Simulation summary

crystal	symmetry	case	functional	remark	axial ⁹¹Zr hyperfine coupling b (A∥ = a + 2b) [MHz]
monoclinic ZrO2	P21/c	Fe on Zr's site, charge -1, spin 5/2, about C1 symmetry, nucleus: Zr with 7 O at 2.03 to 2.31 Å, 3.83 Å from the atom with the most spin	DD-PBE0 on HSE06 geometries	hardly checked against measurements for such a metal; the isotropic part lacks core polarization	-0.44